Simulation summary

According to r2SCAN, NbGaGe (Cmcm) has a shear modulus of 96 GPa and a Young's modulus of 235 GPa.